Calculated properties

## scission of surface-bound CHC into surface-bound CH and a carbon adatom on Ni(111)
r²SCAN+rVV10//rev-vdW-DF2 results
remark: the same calculation in rev-vdW-DF2 missed its lab check
intrinsic activation energy of the surface step, from the adsorbed reactant: 1.51 eV

## free-standing slab model of the (011) surface of polar orthorhombic Pmn2_1 HfO2 containing 5 cation layers, indexed on a 3.4 × 5.1 × 3.8 Å cell, 1×2 cell, with 1 × (O²⁻ added on the positive face and O²⁻ taken off on the negative face) per 87 Å² cell
r²SCAN+rVV10 results
remark: not checked against measurements; it may have no barrier to the lower form; only metastable
mean bond length of oxygen with 2 cation neighbours on the positively polarised face: 1.99 Å
average q_Bader of O bound to 2 cations (P+ face): -1.21 e
mean bond length of oxygen with 3 cation neighbours on the positively polarised face: 2.15 Å
average q_Bader of O bound to 3 cations (P+ face): -1.32 e
mean bond length of oxygen with 4 cation neighbours on the positively polarised face: 2.20 Å
average q_Bader of O bound to 4 cations (P+ face): -1.35 e

## isolated H⁰–Y⁰ atom pair, lowest electronic state identified
scalar-relativistic r²SCAN results
E(next) − E(lowest) for the electron configurations found at R = 0.25 Å: 0.14 eV
E(next) − E(lowest) for the electron configurations found at R = 0.3 Å: 0.12 eV
E(next) − E(lowest) for the electron configurations found at R = 0.35 Å: 0.06 eV
E(next) − E(lowest) for the electron configurations found at R = 0.4 Å: 0.35 eV
E(next) − E(lowest) for the electron configurations found at R = 0.45 Å: 0.33 eV
E(next) − E(lowest) for the electron configurations found at R = 0.5 Å: 0.10 eV

## W (110), bare, (cyclopentadienyl)tris(dimethylamido)hafnium adsorbed on a full inhibitor layer of bis(dimethylamino)dimethylsilane (bound by SiMe2(NMe2)2 → SiC4H12N* + C2H6N*; 1.3 per nm²), surface cell area 1.48 nm²
transition-state theory on optB88-vdW//r²SCAN+rVV10 results
remark: not checked against measurements; with estimated vibrations
k_B T² d ln k_des/dT for molecular desorption at 250 °C: 0.78 eV
log10 of the molecular desorption rate constant in s⁻¹ at 150 °C: 9.8
log10 of the molecular desorption rate constant in s⁻¹ at 250 °C: 11.6
log10 of the molecular desorption rate constant in s⁻¹ at 350 °C: 12.8